[HSE06] ordered Hf₀.₅Zr₀.₂₅Ti₀.₂₅O₂ (I4̄2m, no. 121) (remark: doubtful: it includes the strain energy of another functional's geometry): mixing enthalpy with respect to I4̄2m Hf₃ZrO₈ and I4̄2m ZrTi₃O₈ = -28.92 meV per atom